DFT results

At the PBE level, Pd(001) (d<sub>slab</sub> = 5.9 Å) shows a vacuum work function of 5.1 eV. When Pd (fcc, Fm-3m) is measured, the work function is 5.12 eV. At the PET-OMat-S (machine-learned potential) level, rhombohedral CrF<sub>3</sub> (space group R-3c) shows a mean atomic volume of 13 Å3/atom. According to r2SCAN, a sheet of PbBi2Te4 has a unit-cell parameter a of 4.461 angstrom, an average nearest-neighbor distance of 3.142 angstrom, a thickness d from the bottommost to the topmost atom of 11.35 angstrom and a mean interatomic distance between bismuth and its 6 nearest neighbouring atoms of 3.177 angstrom. According to PBEsol, monoclinic Cu<sub>2</sub>GeSe<sub>3</sub>(010) (space group Cc) (d<sub>slab</sub> = 5.9 Å) has a γ<sub>surf</sub> of 0.4 J m⁻². According to optB88-vdW, GaVTe4 (space group P2/m) has an electronic density of states near the Fermi level (within about 0.4 eV) of 0.588 states/eV per atom and a highest spin magnetic moment among all atomic sites of 1.298 μB. According to PBE, a neutral In-site vacancy (next to 4 P) in rhombohedral In<sub>2</sub>Al<sub>2</sub>P<sub>3</sub>As (space group R3m) (32-atom simulation cell) (remark: doubtful: the moment doesn't fit the electron count, so bands are partly filled on this k-mesh) has a total spin moment m<sub>s</sub> of the cell of 1.131 μB and a highest spin magnetic moment among all atomic sites of 0.292 μB. At the PBE level, monoclinic BaSrTi<sub>2</sub>O<sub>6</sub> (space group Pm) shows a calculated widest gap in the density of states around E<sub>F</sub> of 1.814 eV and a calculated occupied-unoccupied gap of 1.814 eV. Experiment gives Ba0.5Sr0.5TiO3 (alloy, Pm-3m) an optical gap of 3.05 eV (film, spin-coated at 5500 rpm on Si, annealed at 850 C, Tauc plot from reflectance). According to PET-OMat-S (machine-learned potential), orthorhombic Y<sub>2</sub>Sc<sub>2</sub>InGa<sub>2</sub>N<sub>7</sub> (space group Imm2) has a formation energy of -1.0 eV per atom. According to r2SCAN, neutral O in an interstitial position in tetragonal Ca<sub>3</sub>LaSi<sub>8</sub> (space group P-4m2) (vs. pure elements, 24 atoms/cell) has a formation energy of -3.4 eV. At the SevenNet-0+D3(BJ) (machine-learned potential) level, orthorhombic Sn<sub>5</sub>ZnO<sub>6</sub> (space group Pmm2) shows a VRH shear modulus G of 14.71 GPa and an E<sub>Hill</sub> of 37.17 GPa. At the PBEsol level, a (010) thin film of LaYO<sub>3</sub> (~8 Å thick, indexed on the ordered crystal's axes) shows a unit-cell parameter a of 5.858 angstrom, a lattice parameter b of 6.618 angstrom, an average nearest-neighbor distance of 2.212 angstrom and a thickness d from the bottommost to the topmost atom of 6.055 angstrom. At the PBE level, zinc-blende GaN(110) (d<sub>slab</sub> = 8.0 Å) shows an ionisation energy of 5.7 eV. Measurements on GaN (P63mc) find an ionisation energy of 7.5 eV (p-type; sum of electron affinity and band gap). At the r2SCAN level, rhombohedral Li<sub>3</sub>Al<sub>2</sub>(0001) (space group R-3m) (d<sub>slab</sub> = 9.4 Å) shows an electronic density of states near the Fermi level (within about 0.2 eV) of 0.406 states/eV per atom. According to PBE+D3(BJ), monoclinic W<sub>3</sub>S<sub>4</sub>Se<sub>2</sub> (space group Cm) has a mean atomic volume of 18 Å3/atom. At the PBE0@PBE level, t-ZrO<sub>2</sub>(100) (d<sub>slab</sub> = 9.1 Å) shows a calculated E<sub>gap</sub> of 5.5 eV. When bulk ZrO2 (tetragonal, P42/nmc) is measured, the band gap is 5.8 eV. According to PBE, a neutral O-site vacancy (5-fold site) in hexagonal CsLiSO<sub>4</sub> (space group P6<sub>3</sub>) (28-atom simulation cell) has an average displacement of first-nearest-neighbor atoms away from the defect site of -0.148 angstrom and a largest host-atom relaxation distance of 0.291 angstrom.